Simulation summary

β-AlGaO3, O-site vacancy, site 4i at 0.5 0 0.24, in the growth that favours it most by r2SCAN with HSE06 band edges (remark: further charges may be stable) => formation energy with the Fermi level at midgap 0.99 eV